Computed values

orthorhombic Fe2 Ni1 Pt1 (space group Cmmm) by PBE (remark: without LO-TO splitting) => highest optical phonon frequency at Γ 273 cm⁻¹
cubic Ce1 O1 S1 (space group F-43m) by r2SCAN+D3(BJ) (remark: without LO-TO splitting) => highest optical phonon frequency at Γ 328 cm⁻¹
trigonal N8 Nb3 Ta3 V2 (space group P3m1) by MACE-MPA-0 (machine-learned potential) (remark: without LO-TO splitting) => highest optical phonon frequency at Γ 566 cm⁻¹
rhombohedral Na1 O2 V1 (space group R-3m), -1.5% biaxial strain in the (001) plane by PBEsol (remark: not the ground state; without LO-TO splitting) => highest optical phonon frequency at Γ 563 cm⁻¹